Calculated properties

SevenNet-l3i5 (machine-learned potential) predicts that Heusler InNi₂U (+2.4% biaxial strain parallel to (001)) has a lowest optical phonon at the zone centre (negative if imaginary) of -52.52 cm⁻¹.
LDA gives Al₃Ni₂U (#191) (remark: not the ground state) a lowest optical phonon at the zone centre (negative if imaginary) of 117.4 cm⁻¹.
SevenNet-l3i5 (machine-learned potential) gives GeSb₂Se₂Te₂ (#166) a lowest optical phonon at the zone centre (negative if imaginary) of -60.06 cm⁻¹.
MACE-MPA-0 (machine-learned potential) predicts that InNi₂PdSb (#156) has a lowest optical phonon at the zone centre (negative if imaginary) of 73.08 cm⁻¹.
PBEsol gives ZrSi5N8 (F-43m) (on the lattice of GeSi5N8) a lowest optical phonon at the zone centre (negative if imaginary) of 233.1 cm⁻¹, a mean electronic relative permittivity of 6.225, a long-wavelength refractive index (mean over directions) of 2.495 and a birefringence (extraordinary less ordinary index) of 0.000.
PBEsol gives ZnMg₅S₂Te₄ (#156) a lowest optical phonon at the zone centre (negative if imaginary) of 23.15 cm⁻¹, a mean electronic relative permittivity of 5.692 and a long-wavelength refractive index (mean over directions) of 2.386.
SevenNet-l3i5 (machine-learned potential) gives Cu₆SbSn (#187) a lowest optical phonon at the zone centre (negative if imaginary) of 55.30 cm⁻¹.
PBEsol predicts that Pb3SeO6 (R-3) has a lowest optical phonon at the zone centre (negative if imaginary) of 75.14 cm⁻¹.
LDA gives Li₃BrI₂ (#44) a lowest optical phonon at the zone centre (negative if imaginary) of 35.22 cm⁻¹.
PBEsol+D3(BJ) gives SnCdLi₂S₄ (#121) a lowest optical phonon at the zone centre (negative if imaginary) of 68.23 cm⁻¹.
PBEsol predicts that Sc₃CP (#63) has a lowest optical phonon at the zone centre (negative if imaginary) of 135.5 cm⁻¹.
PBEsol predicts that AuBe5-type Ni₅U (+1.5% biaxial strain parallel to (111)) has a lowest optical phonon at the zone centre (negative if imaginary) of 86.20 cm⁻¹.